Computed values

Crystal  Symmetry  Functional  Remark  Mixing energy relative to K4OBr2 and Na4OBr2 in the I4/mmm structure [meV atom⁻¹]
K2Na2OBr2  I4/mmm  WC  doubtful: the cell and its end members may not have kept one structure  65.27
KNa3OBr2  Immm  rSCAN  doubtful: it includes the strain energy of another functional's geometry  57.20